DFT results

Within r²SCAN+rVV10, a free-standing (101) film of 2 cation layers cut from tetragonal (P42/nmc) HfO2 (indexed on a 3.6 × 3.6 × 5.2 Å cell, with 4 H2O taken up on each face per 45 Å² cell) (remark: not checked against measurements; it may have no barrier to the lower form; only metastable) is found to have an effective coordination number in cation layer 1 from the surface, averaged over both faces of 5.9.

The reaction BuSH → C4H9* + S* + H* (in which further bonds part too; BuSH = butanethiol) on bare W(110) surface (supercell area of 1.13 nm²) was studied in r²SCAN+rVV10, where its Bader net atomic charge of the reacting W at the saddle point equals 0.24 e, its Bader net atomic charge of the reacting C at the saddle point equals -0.22 e and its Bader net atomic charge of the reacting S at the saddle point equals -0.56 e.

Within r²SCAN+rVV10, a surface O atom (bonded to H and Si, and to Hf of the adsorbate; level with the adsorbate-free surface's top heavy atom) beside the adsorbed product of the step O-Hf(NEtMe)3* + MeOH → O-Hf(NEtMe)2(OMe)* + HNEtMe (earlier: Hf(NEtMe)4 binds at O-H and loses NEtMe as HNEtMe) on α-cristobalite SiO<sub>2</sub>(101) with 4.9 Q³ silanols/nm² (coverage 0.61 × 10¹⁴ cm⁻²) (remark: the product may have lower forms) is found to have an interatomic distance between bonded O and H atoms of 0.97 Å, an interatomic distance between bonded O and Si atoms of 1.65 Å and an O–Hf(ads) bond length of 2.56 Å.

HCO on Al/Sc-terminated Al<sub>3</sub>Sc(111) was studied in r²SCAN+rVV10//rev-vdW-DF2 (remark: the same calculation in rev-vdW-DF2 missed its lab check), where its ΔE<sub>f</sub> (vs. CH<sub>4</sub>(g), H<sub>2</sub>O(g), H<sub>2</sub>(g)) equals 1.13 eV.

Within RPBE//rev-vdW-DF2, the reaction Me-amd* + O* → CH3NC(CH3)NCH2* + OH* on Rh(111) (Me-amd: N,N'-dimethylacetamidinate) is found to have an activation energy relative to the separately adsorbed reactants of 1.42 eV.

an extra Cu atom in fluorosilicate glass (SiOF) with 7% F (charge 0, mean over cells) was studied in PBEsol on r²SCAN geometries (remark: not checked against measurements; the glass is a bond-switching model), where its barrier to diffuse 10 Å from its lowest-energy site equals 0.29 eV.

Within HSE06 on r²SCAN geometries, an O atom (bonded to 1 In and 3 Zn; 3.13 Å from the defect) at interstitial H (charge -1; as a hydroxyl; nearest metals Zn at 2.4 Å, Ga at 2.5 Å, Zn at 2.6 Å, In at 2.8 Å and In at 3.0 Å) in amorphous In-Ga-Zn oxide (In:Ga:Zn = 5:1:6) (remark: such values missed their lab check; a learned potential made the glass; it may ionize in a larger cell; metals trap two of the electrons, and in HSE06 such forms are almost never as stable as charge +1) is found to have a ¹⁷O quadrupolar coupling constant C_Q of -3.19 MHz.

Within r²SCAN, Si substituting for As next to an interstitial H atom in GaAs (gallium arsenide) (charge 0, nearly C3v symmetry, atom: the defect's H, with 1 Si and 1 Ga as neighbours) is found to have an Einstein wavenumber ν̃_E in the stiffest direction with the remaining atoms held fixed of 2181 cm-1, a single-atom vibrational frequency along the axis of intermediate stiffness with all other atoms frozen of 284 cm-1 and a lowest principal Einstein frequency of the atom with the rest of the lattice held fixed of 279 cm-1.

Within PBEsol, wurtzite AlN with Mg on 8.33% of the cation sites and Zr on 8.33% of the cation sites ((0001) film at 0% biaxial strain, one quasi-random Al40Mg4Zr4N48 cell, single domain) (remark: not checked against measurements) is found to have an e<sub>33</sub> of 2.01 C m⁻², an e<sub>31</sub> of -0.70 C m⁻², an e<sub>15</sub> of -0.35 C m⁻² and an effective piezoelectric stress coefficient e<sub>31</sub>,f of a clamped film of -1.54 C m⁻².

the dissociation of adsorbed SiI into adsorbed I and Si on Cu(111) was studied in harmonic transition-state theory on r²SCAN+rVV10//rev-vdW-DF2 (remark: the same calculation in rev-vdW-DF2 missed its lab check on barriers; the saddle is mainly another motion than the bond's breaking), where its log10 k<sub>f</sub>(200 °C) in s⁻¹ equals 10.1, its log10 k<sub>f</sub>(300 °C) in s⁻¹ equals 10.5, its log10 k<sub>f</sub>(400 °C) in s⁻¹ equals 10.8 and its log10 k<sub>b</sub> (s⁻¹ per site, unit coverages) at 300 °C equals 6.5.

gaseous BMe(OEt) (name: ethoxo(methyl)boron) was studied in ωB97M-V//ωB97X-D3(BJ), where its B-centred 2p character of the orbital holding the additional electron in the structurally relaxed anion equals 41 %, its B-centred 2s character of the orbital holding the additional electron in the structurally relaxed anion equals 26 %, its H-centred 1s character of the orbital holding the additional electron in the structurally relaxed anion equals 7 %, its O-centred 2p character of the orbital holding the additional electron in the structurally relaxed anion equals 4 %, its fraction of the relaxed anion's excess-electron orbital outside the occupied free-atom shells equals 15 % and its RMS radius of the excess-electron orbital in the relaxed anion equals 2.0 Å.

Within PBEsol ΔSCF on r²SCAN+rVV10 geometries, a C atom (in CH3; bonded to 3 H, and to In of the surface) of reacted ZnMe2 (split into CH3Zn (on O) and CH3 (on In)) on InGaZnO<sub>4</sub> (amorphous, bare surface) (coverage 0.86 × 10¹⁴ cm⁻²) (remark: not checked against measurements; one small patch, and a learned potential made the glass; other products may be lower) is found to have a core-level C 1s binding-energy shift (relative to C bonded to 3 H and Zn in gaseous ZnMe2) of -0.01 eV.

Within ωB97M-V//ωB97X-D3(BJ), gaseous HfCp(OH)2⁺ (cation of: (cyclopentadienyl)dihydroxohafnium) is found to have a spin degeneracy of the electronic ground state of 1.

the reaction AlClI3* → AlI3* + Cl* on Al-terminated γ-TiAl(110) was studied in optB88-vdW//rev-vdW-DF2 (remark: the same calculation in rev-vdW-DF2 missed its lab check; a bond is so stretched that an adsorbate may be little more than its pieces; the saddle has no imaginary mode on a rigid slab; a reactant or product has no intact minimum; further bonds break past the saddle), where its forward activation barrier from the adsorbed reactant equals 0.02 eV.

Within HSE06, wz-AlN:Li,Ti with 8.33% Li and 16.7% Ti as percentages of all cation sites (zero stress, one Al<sub>36</sub>Ti<sub>8</sub>Li<sub>4</sub>N<sub>48</sub> special quasirandom structure (SQS)) (remark: this method missed its lab check) is found to have a theoretical E<sub>gap</sub> (counting any defect levels) of 2.2 eV.

Within r²SCAN+rVV10, tetragonal P42/nmc ZrO<sub>2</sub> with Si substituting 6.25% of the cations (+2% biaxial strain relative to the polar phase's (001) plane, lowest-energy orientation for this phase, one Zr<sub>30</sub>Si<sub>2</sub>O<sub>64</sub> SQS cell) (remark: not checked against measurements; the tetragonal cell is distorted, and is tetragonal only on average) is found to have a one third of the trace of the optical dielectric tensor of 4.87.